Computed values

Q: What does DFT-PBEsol give for GaYN2 (R-3m, no. 166)?
A: The hole mass (harmonic mean over directions) is 0.678 m_e, the shear modulus (Hill average) is 45.55 GPa, the Young's modulus (Hill average) is 126.3 GPa, the elastic constant C11 is 319.9 GPa and the elastic constant C12 is 146.0 GPa.

Q: What does mBJ give for Mg4CuGaO6 (P2/m) (at 4 GPa) (remark: doubtful)?
A: The hole mass (harmonic mean over directions) is 4.667 m_e.